1. amorphous InGaZnO4 (cooled at 270 K/ps), O atom (bonded to 1 In, 1 Ga and 2 Zn; 3.89 Å from the defect) at interstitial H (charge +1; as a hydroxyl; nearest metals Zn at 2.3 Å, In at 2.5 Å, Zn at 2.8 Å, In at 2.9 Å and Zn at 3.1 Å): r2SCAN meta-GGA (remark: such values missed their lab check; a learned potential made the glass; the sign means little, as η is near 1) C_Q (e²qQ/h) of ¹⁷O -2.21 MHz, electric-field-gradient (EFG) asymmetry η 0.96
2. reaction Mo(PhMe)2(g) + 7 HCHO(g) → Mo(s) + 7 C2H2(g) + 7 CO(g) + 8 H2(g): r2SCAN+rVV10//rev-vdW-DF2 (remark: this method missed its lab check, putting depositions too far uphill) reaction energy without zero-point or thermal corrections 20.51 eV, ΔrG at 200 °C, pi = 1 bar for every gas 8.69 eV, ΔrG at 300 °C, pi = 1 bar for every gas 6.65 eV, ΔrG at 400 °C, pi = 1 bar for every gas 4.59 eV
3. aqueous cleavage of the Ti-N bond of Ti(OOH)(OH)2-NHTi(OH)3 (a cluster model of titanium nitride in peroxide) by water, pure-water hydrolysis, 3 explicit water molecules added: ωB97M-V/SMD//B3LYP-D4 (remark: this method missed its lab check; the metal has fewer neighbors than in many solids, so may react far more easily than its film; the metal may hold too few waters; ωB97M-V's barriers on metals are below measured ones; forms with a further bridge, which can be much lower, were left out) gas-phase electronic term ΔE‡_gas of the Gibbs energy of activation at 25 °C 35.8 kJ mol⁻¹, implicit-solvent correction to the activation free energy at 25 °C -6.7 kJ mol⁻¹, ΔZPVE term in ΔG‡ (25 °C) -8.6 kJ mol⁻¹, ΔH_therm contribution to ΔG‡(25 °C) -1.9 kJ mol⁻¹, entropic contribution (−TΔS‡) to the Gibbs free energy of activation at 25 °C 4.6 kJ mol⁻¹
4. theta-Al2O3, diffusion of O-site F via O vacancies, path: the lowest for long-range travel along one line, charge +1: DFT (PBEsol) (remark: not checked against measurements) migration energy 3.32 eV, volume of migration, defined as +∂Em/∂p 3.4 Å3, rate of change of the diffusion barrier with equibiaxial tensile strain in the (001) plane -64 meV/%, strain coefficient of the migration energy under uniaxial tension along [100] 41 meV/%
5. OH-covered SiO2 (0001) surface (α-quartz model) with 9.7 silanediol-type hydroxyls per nm², counted as OH, etch step (*O)2Si(OH)2 + HF(g) + HF(g) → (*O)SiF(OH)2 + *OH + HF(g) (HF breaking the Si-O back bond, with a second HF as the proton's relay), 1.44 nm^2 surface supercell: RPBE//r2SCAN+rVV10 (remark: r2SCAN+rVV10 missed its lab check on barriers; a higher saddle may lie on the way; a lower path may exist; the saddle covers only a later part of the step) activation energy from the adsorbed state 1.80 eV, TS energy relative to separated reactants 1.20 eV
6. Ru [P63/mmc], step along [1-210] (that of faces tilted towards (10-10)) on the (10-11) surface, unreconstructed, terrace ending in a close pair of planes, one layer high, from the vicinal (30-32) surface with terraces 13.4 Å wide, second lowest-energy edge termination in PBEsol, whose least coordinated atom is Ru with 6 neighbours: RPBE on rescaled PBEsol geometries (remark: the same calculation in r2SCAN+rVV10 missed its lab check; depends on the convention for the terraces' area, here their perpendicular projection) step formation energy E_step per unit cell along the step 669 meV, ledge energy per unit length 245.1 meV/Å
7. atomic Cl adsorbed on Si(100)-(2×1), with one NH2 and one H on each dimer, and every NH2 on the same side of the row, coverage 0.85 per nm²: r2SCAN+rVV10 (remark: a self-trapped state could be lower; the gap nearly closes, so it's sensitive to the cell and method; a bond of the surface opens; some Bader basins are ill defined) net charge of the adsorbed species by Bader partitioning -0.79 e
8. β-Si3N4(0001) with mixed NH2 (6.0 per nm²) and NH (6.0 per nm²) termination, reaction N-SiH(NMe2)2* + H → N-SiH(NMe2)* + HNMe2 (ligand's removal by a hydrogen atom; following N-H* + SiH(NMe2)3 → N-SiH(NMe2)2* + HNMe2; the grafted Si is bonded to one NH of the surface), periodic surface cell, 1.50 nm²: HSE06-D3(BJ)//r2SCAN+rVV10 with a CCSD(T) cluster correction (remark: not checked against measurements; the saddle covers only part of the step) activation energy from the adsorbed state 0.21 eV, transition state energy with respect to the isolated reactants 0.15 eV, overall energy barrier including desorption (largest rise from any state to a later one) 0.24 eV
9. isolated neutral O–Mo atom pair, head-on approach along the lowest potential curve found, at the stated c.m. energy: scalar-relativistic MP2 (remark: not checked against measurements) r_min at 1 eV 1.287 angstrom, r_min at 3 eV 1.252 angstrom, r_min at 10 eV 1.162 angstrom, r_min at 30 eV 1.020 angstrom, r_min at 100 eV 0.826 angstrom, r_min at 300 eV 0.643 angstrom
10. Σ11 (113)[1-10] symmetric tilt grain boundary in rock-salt TiC: DFT (PBEsol) (remark: not checked against measurements) σGB (grain boundary energy) 1.311 J m-2
11. Os2Al3 [I4/mmm], off-center N on Os's site: r2SCAN + defect scattering theory (remark: not checked against measurements; spin-orbit coupling would change it) Tr(Δρ0)/(3c) (c → 0) 66.6 μΩ cm per at.%, dilute-limit defect resistivity per at.% for current along a 39.0 μΩ cm per at.%, Δρ0,c per at.% in the dilute limit 122 μΩ cm per at.%
12. free-standing (010) slab of antipolar orthorhombic (Pbca) ZrO2 with 6 cation layers, indexed with a = 10.1 Å, b = 5.3 Å, c = 5.1 Å, clean slab biaxially strained by -3%: r2SCAN+rVV10 (remark: not checked against measurements) mean effective coordination number CN_eff for cation plane 1 from the top surface and its counterpart from the bottom surface 4.9, mean effective coordination number CN_eff for cation plane 2 from the top surface and its counterpart from the bottom surface 6.4, mean effective coordination number CN_eff for cation plane 3 from the top surface and its counterpart from the bottom surface 6.6
13. H atom adsorbed on Ir(211) at an O precoverage of 3.7 nm⁻², cell cross-section 1.09 nm^2: optB88-vdW//rev-vdW-DF2 (remark: the same calculation in rev-vdW-DF2 missed its lab check on clean surfaces) formation energy E_f with respect to gaseous H2 -0.40 eV, ΔE_ads relative to the clean surface (positive = weaker adsorption) 0.32 eV
14. gas-phase reaction Mo(CO)5(N2) → Mo(CO)5 + N2: r2SCAN-D4//PBE0-D3(BJ) (remark: this method missed its lab check) BDE at 298 K 90.7 kJ mol⁻¹
15. gaseous RhCl(CO), name: carbonylchlororhodium: B2GP-PLYP-D3(BJ)//ωB97X-D3(BJ) (remark: not checked against measurements) VDE of the anion 3.20 eV
16. bare (111)-oriented copper surface, surface Cu atom (bonded to 9 Cu, and to 2 O and Ru of the adsorbate; 0.2 Å below the adsorbate-free surface's top heavy atom) beside the adsorbed product of the step RuO4 → RuO3* + O*, surface coverage 1.14 nm⁻²: r2SCAN+rVV10 (remark: the product may have lower forms) smallest bond length d(Cu–Cu) 2.36 angstrom, longest Cu–Cu bond length 2.65 angstrom, d_min(Cu_surf–O_ads) 2.14 angstrom, distance from Cu to its farthest bonded O neighbour in the adsorbate 2.19 angstrom, length of the Cu-Ru bond to the adsorbed species 2.56 angstrom
17. monoclinic HfO2(010) film with Mo(110) top and bottom electrodes and 5.6 × 10¹⁴ cm⁻² of extra oxygen, Hf atom (bonded to 6 O at 2.02 to 2.19 Å and 1 Mo at 3.65 Å; 2.0 Å from the defect's centre; 3.1 Å into the monoclinic HfO2(010) from the electrode's outer plane) at an O vacancy (1.9 Å into the monoclinic HfO2(010) from the electrode's outer plane) in a stack: r2SCAN ΔSCF (remark: atoms' shifts narrowly missed their lab check; one small model of the interface; the oxide's binding energies are probably too high) Hf 4f binding energy relative to gas-phase HfF4 (solid referenced to the Fermi level, gas to the vacuum level) -8.93 eV
18. monoclinic HfO2, Ir_i defect, spin magnetic moments of 1 and 0 μB in charge states 0 and -1, respectively, metastable in charge state -1: HSE06 hybrid DFT (remark: one charge is never the lowest (negative U); from an extrapolated curve; such barriers missed their lab check, and real ones can be far lower) classical barrier to electron trapping by the defect in charge state 0, from configuration-coordinate curves 0.03 eV
19. dissociative ionization of gas-phase GeH2Br2 by electron impact to give GeHBr2⁺ + H + 2e⁻: B2GP-PLYP-D3(BJ)//ωB97X-D3(BJ) (remark: not checked against measurements) thermodynamic energy threshold E_thr at 0 K 11.15 eV
20. the aqueous equilibrium [Sb(OH)4(H2O)2]⁺ ⇌ [Sb(OH)5(H2O)] + H⁺: LC-ωPBE-D3(BJ)/SMD//B3LYP-D4 with no outer waters and a literature proton hydration energy (remark: the same calculation in ωB97M-V/SMD missed its lab check; the method's mean absolute error on like measurements is 4.1 log units) pK_a at 25 °C -4.0
21. reaction 5 Al(CH3CH(CH2)CH3)3(g) + 2 Co(CO)3(NO)(g) → Co2Al5(s) + 15 CH3C(CH2)CH3(g) + 6 CO(g) + 15/2 H2(g) + 2 NO(g): ωB97M-V with measured sublimation enthalpies and rev-vdW-DF2's formation energy of the solid (remark: this method missed its lab check) enthalpy of reaction at 298 K 8.26 eV
22. free-standing (100) slab of polar orthorhombic (Pca21) Hf0.5Zr0.5O2 with 6 cation layers, clean slab, polar axis along c, alternating Hf/Zr layers, in-plane lattice constants optimized, areas and face polarity labels taken from the as-cut slab: HSE06 on r2SCAN+rVV10 geometries (remark: not checked against measurements) parent bulk phase energy with the monoclinic (P21/c) bulk set to zero 66.5 meV per cation
23. wurtzite ZnO [P63mc], P on O's site, charge -1, no free-carrier scattering, 1e20 defects/cm³, averaged over directions: PBEsol (partly with r2SCAN force constants) + T-matrix and Boltzmann transport (remark: the same calculation in r2SCAN missed its lab check on dopants that give free carriers; the defect's scattering is probably a little low; the change in the bonds probably reaches beyond the atoms calculated) κL (300 K, boundary MFP 20 nm) 8.59 W/(m K), κL (300 K, boundary MFP 100 nm) 15.2 W/(m K), κL (300 K, boundary MFP 1000 nm) 23.3 W/(m K)
24. gas-phase dissociation (SiMeCl2)2 → CH3SiCl2SiCl2CH2 + H, parent molecule: 1,1,2,2-tetrachloro-1,2-dimethyldisilane: PBE0-D3(BJ)//ωB97X-D3(BJ) (remark: not checked against measurements) energy required to break the bond at T = 0 K 4.21 eV